Task: estimate the transition-state theory on rev-vdW-DF2//r2SCAN+rVV10 result for the reaction O-Sn(iPr)(NMe2)2* + H2O → O-Sn(iPr)(NMe2)(OH)* + HNMe2 (co-reactant's ligand exchange; following O-H* + Sn(iPr)(NMe2)3 → O-Sn(iPr)(NMe2)2* + HNMe2; the grafted Sn is bonded to one O of the surface) on α-cristobalite SiO2(101) with 4.9 single silanols per nm² (1.63 nm² cell) (remark: r2SCAN+rVV10 missed its lab check on barriers; the products lie above the transition state).
Answer: log10(k/s⁻¹) from the adsorbed state at 100 °C 11.3, log10(k/s⁻¹) from the adsorbed state at 200 °C 11.5, log10(k/s⁻¹) from the adsorbed state at 300 °C 11.6 and log10(k/s⁻¹) from the adsorbed state at 400 °C 11.7

Q: What does transition-state theory on r2SCAN+rVV10 give for the reaction NH3(g) → NH2* + H* (dissociative adsorption) at the two atoms of the upper terrace's last dimer (bare Si and bare Si) on bare Si(001)-(2×1) surface with rebonded SB steps (4.73 nm² cell) (remark: this method missed its lab check on barriers; the steps were kept buckled, though a level form with spins is lower in some methods)?
A: The log10 r (r in s⁻¹ per free site), from the gas phase at 1 Torr and 800 °C is 4.8, the log10 r (r in s⁻¹ per free site), from the gas phase at 1 Torr and 1000 °C is 4.5, the log10(k/s⁻¹) from the adsorbed state at 400 °C is 5.7, the log10(k/s⁻¹) from the adsorbed state at 600 °C is 7.3, the log10(k/s⁻¹) from the adsorbed state at 800 °C is 8.3 and the log10(k/s⁻¹) from the adsorbed state at 1000 °C is 9.0.

Q: What does rev-vdW-DF2 give for Si2H6(a) → SiH3SiH2(a) + H(a) on the Mo(321) surface with a preadsorbed silicon density of 5.4 atoms/nm² (1.11 nm² cell) (remark: not checked against measurements; an adsorbate has partly split; it may split as it lands; a bond is so stretched that an adsorbate may be little more than its pieces)?
A: The reaction energy for separately adsorbed reactants and products is -0.71 eV.

Q: What does r2SCAN on HSE06 geometries give for a substitutional Al impurity at the Si site (AlSi) in zircon (ZrSiO4) (charge 0, spin 1/2, about Cs symmetry, nucleus: O with 1 Al at 1.82 Å and 2 Zr at 2.22 to 2.36 Å, with the most spin) (remark: a lower, rearranged state exists; in a test radical the isotropic part was over 25% off the all-electron value)?
A: The Fermi contact hyperfine coupling a_iso of ¹⁷O is -81.4 MHz and the uniaxial hyperfine constant b of the oxygen-17 nucleus (A∥ = a + 2b) is -104 MHz.

Q: What does one-shot HSE06 on r2SCAN+rVV10 orbitals and geometries give for an isolated slab of 6 cation layers cleaved from bulk rutile TiO2 (P42/mnm) along the (110) plane (2×1 cell, bare, doped with 2 Dy for Ti and 1 O vacancy per 38 Å² cell, dopants in the middle layers) (remark: not checked against measurements; one-shot gaps come out too wide in this compound; the k-mesh can miss a band edge; 4f levels left out)?
A: The χ (face with higher E_vac) is 4.95 eV, the EA (lower-vacuum-level face) is 4.27 eV and the calculated energy band gap (counting any surface states) is 3.55 eV.

Task: estimate the RPBE//rev-vdW-DF2 result for the reaction SiH4* → SiH3* + H* on Si-terminated Mo3Si(110) precovered with 8.9 Si per nm² (1.35 nm² cell).
Answer: reverse activation barrier from the separately adsorbed products 1.40 eV and transition-state energy referenced to the vapour-phase reactant 0.64 eV

Task: estimate the transition-state theory on r2SCAN+rVV10 result for a single Al adatom at an A-type step on Al(111) with Mg in every other edge site (remark: this method missed its lab check on barriers; the adatom is metastable, as it's lower once it enters or rearranges the surface; the added element's arrangement is assumed).
Answer: interlayer mass-transport rate per path, hopping mechanism, downward, at 25 °C 1.1 s⁻¹, interlayer mass-transport rate per path, hopping mechanism, downward, at 100 °C 450 s⁻¹, interlayer mass-transport rate per path, hopping mechanism, downward, at 250 °C 430000 s⁻¹ and interlayer mass-transport rate per path, hopping mechanism, downward, at 400 °C 1.9e+07 s⁻¹

Q: What does HSE06 give for extra B atom at an interstitial site near the SiO2/Si3N4 interface (1.1 Å into the amorphous Si3N4 from interface 2, bonded to 1 N + 2 O at charge +3, bonded to 1 N + 1 O + 1 Si at charge -1, Fermi level at the VBM of amorphous Si3N4, against α-rhombohedral B) (remark: one site in one model; includes a wider rearrangement of the stack; not checked against measurements)?
A: The formation energy, charge state 0 is 3.09 eV.